Simulation summary

- OH-terminated α-cristobalite SiO$_2$(101) with 4.9 single Si-OH groups per nm², band of the bend of OH bonded to Si (mixed with the Si-O stretch of OH bonded to Si; motion of the slab's own bonds; the higher in wavenumber of 2 such; one mode per cell) at the reacting site before the step O-HfCl3* + O → O-HfOCl2* + Cl (earlier: HfCl4 binds at O-H and loses Cl as HCl), slab model with a cell area of 1.6 nm²: GGA-PBEsol (remark: not checked against measurements; rough, from few k-points) infrared band strength per cell, summed over the two in-plane axes 140 km/mol